Compound	Symmetry	System	Functional	Remark	Result
CaSb2Ti	R-3m, No. 166	hafnium incorporated on the titanium sublattice (HfTi), 25% Hf-doped	DFT-PBEsol	-	density of states within about 0.4 eV of the Fermi energy 0.441 states/eV per atom
MgPt2SnSr	I-4m2, No. 119	neutral platinum monovacancy (VPt), supercell size: 25 atoms	r2SCAN+SOC	-	density of states within about 0.4 eV of the Fermi energy 0.470 states/eV per atom
Au9Mg2	P-1, No. 2	neutral gold monovacancy (VAu) (site 1 of 5), supercell size: 33 atoms	DFT-PBEsol	-	density of states within about 0.4 eV of the Fermi energy 0.271 states/eV per atom
Ir2Si	Fm-3m, No. 225	lead incorporated on the silicon sublattice (PbSi), substitution level 1/8	DFT-PBEsol	-	density of states within about 0.4 eV of the Fermi energy 0.848 states/eV per atom
VIr3	Pm-3m	-	TM	-	density of states within about 0.4 eV of the Fermi energy 0.615 states/eV per atom
GaMoNi14	P4/mmm, No. 123	neutral hydrogen in an interstitial position (H_i), supercell size: 32 atoms	GAM	-	density of states within about 0.4 eV of the Fermi energy 1.242 states/eV per atom; spin polarisation of the electronic states near the Fermi level -53.03 %; net spin magnetisation per cell 9.803 μB; largest atomic spin magnetic moment 0.808 μB
Cu4InPd	F-43m, No. 216	neutral hydrogen in an interstitial position (H_i), supercell size: 24 atoms	hybrid DFT (HSE06)	-	density of states within about 0.4 eV of the Fermi energy 0.245 states/eV per atom
GeS5Sc5	C2/m, No. 12	-	DFT (r2SCAN)	-	density of states within about 0.4 eV of the Fermi energy 0.219 states/eV per atom
Al6Cr4Fe	Immm, No. 71	-	DFT-PBEsol	not the ground state	density of states within about 0.4 eV of the Fermi energy 0.828 states/eV per atom; spin polarisation of the electronic states near the Fermi level -0.19 %; largest atomic spin magnetic moment 2.341 μB; Fe5Al6–Cr5Al6 mixing energy (Immm endmembers as reference) 1.450 meV atom⁻¹
Ir2O6Sr	P-31m, No. 162	iron incorporated on the iridium sublattice (FeIr), substitution level 1/6	MS0	-	density of states within about 0.4 eV of the Fermi energy 0.463 states/eV per atom; spin polarisation of the electronic states near the Fermi level -9.52 %; net spin magnetisation per cell 5.041 μB; largest atomic spin magnetic moment 1.565 μB
V2W5Mo5	C2/m	neutral Mo vacancy (site 3 of 3), 36-atom cell	DFT-PBEsol	-	density of states within about 0.4 eV of the Fermi energy 0.590 states/eV per atom
Ti2NbTa2C5	R-3m	neutral Ti vacancy, 40-atom cell	hybrid DFT (HSE06)	-	density of states within about 0.4 eV of the Fermi energy 0.209 states/eV per atom
MoS8Ta2V	Pmm2, No. 25	-	DFT (LDA)	-	density of states within about 0.4 eV of the Fermi energy 0.560 states/eV per atom; spin polarisation of the electronic states near the Fermi level -3.02 %; largest atomic spin magnetic moment 0.725 μB
BiPbPd5	P4/mmm, No. 123	-	DFT (LDA)	-	density of states within about 0.4 eV of the Fermi energy 0.377 states/eV per atom
Al2O9Sr3Zr	P-3m1, No. 164	neutral oxygen monovacancy (VO) (next to 1 Al and 1 Zr), supercell size: 45 atoms	hybrid DFT (HSE06)	-	density of states within about 0.4 eV of the Fermi energy 0.308 states/eV per atom
BiO4Pd2	P-1, No. 2	indium incorporated on the bismuth sublattice (InBi), substitution level 1/4	DFT (r2SCAN)	-	density of states within about 0.4 eV of the Fermi energy 0.198 states/eV per atom